crystal & space group & functional & result \\
\hline
Ni$_{4}$GaAs$_{3}$ & P-6m2 & PET-OMat-S (machine-learned potential) & Hill shear modulus 41.00 GPa; Young's modulus (Voigt–Reuss–Hill average) 111.7 GPa; elastic stiffness c11 171.0 GPa; elastic stiffness c12 123.6 GPa; elastic stiffness c13 106.0 GPa; elastic stiffness c33 202.4 GPa \\
NbMoCu$_{6}$ & P4/mmm & MACE-MPA-0 (machine-learned potential) & Hill shear modulus 41.02 GPa; Young's modulus (Voigt–Reuss–Hill average) 114.4 GPa; elastic stiffness c11 285.6 GPa; elastic stiffness c12 80.80 GPa; elastic stiffness c13 170.8 GPa; elastic stiffness c33 213.5 GPa \\
Ti$_{2}$VAlN$_{2}$ & Imm2 & PET-OMat-S (machine-learned potential) & Hill shear modulus 72.86 GPa; Young's modulus (Voigt–Reuss–Hill average) 190.5 GPa; Poisson's ratio from the Hill-averaged bulk and shear moduli 0.307; longitudinal acoustic velocity (polycrystalline average) 7.455 km s⁻¹; speed of sound (shear waves, polycrystal) 3.931 km s⁻¹; Debye temperature (elastic) 574.1 K \\
CdGaSbSe & R3m & DFT-PBEsol & Hill shear modulus 23.55 GPa; Young's modulus (Voigt–Reuss–Hill average) 61.30 GPa; elastic stiffness c11 87.44 GPa; elastic stiffness c12 34.33 GPa; elastic stiffness c13 30.41 GPa; elastic stiffness c33 98.77 GPa \\